Simulation summary

amorphous SiBCN with 8% H (modelled as Si28B24N54C8H10), one Xe atom, at one cell's bottleneck, centred 1.73 Å from the nearest atom of the undisturbed glass, closest contact Xe to H 2.35 Å, at the transition state by r2SCAN+rVV10 (remark: the glass is a bond-switching model; bonds of the glass change; what the saddle joins is unconfirmed; a structure isn't fully relaxed; the barrier is only a lower bound for its path; one of the path's saddles is unconfirmed, so the barrier may be too low) → harmonic wavenumber of the guest with the glass held still (highest mode) 140 cm-1, harmonic wavenumber of the guest with the glass held still (2nd highest mode) 110 cm-1
alpha-Al₂O₃, Ta in an interstitial position (Taᵢ), charge +1, spin 1, about S6 symmetry, nucleus: O with 4 Al at 1.82 to 1.98 Å, 4.48 Å from the atom with the most spin, mean of 6 alike by r2SCAN on HSE06 geometries → quadrupole coupling eQVzz/h of ¹⁷O 2.09 MHz, net spin on the atom (in its Voronoi cell) 0.001 electrons
bare tetragonal SrTiO3(001), TiO2-ended, ordered monolayer of the thiol C8H18S (R-SH → RS* + H*, R = octyl, H* on a surface anion), grafting density 3.3 molecules/nm², 1 per simulation cell by optB88-vdW on rev-vdW-DF2 geometries (remark: this kind of calculation missed its lab check; such changes were mostly too negative) → change in work function on coating (the step in the vacuum level, with no band bending) 0.30 eV
Si₄O₅N₂ with an amorphous structure, reaction Si-N + HCl → Si-Cl + H-N of one molecule with one Si-N bond, minimum from a search over such bonds by rev-vdW-DF2 on r2SCAN+rVV10 geometries (remark: the same calculation in r2SCAN+rVV10 missed its lab check on reaction energies; a learned potential made the glass) → reaction energy (from the free gas and the empty glass, negative if favourable) -1.21 eV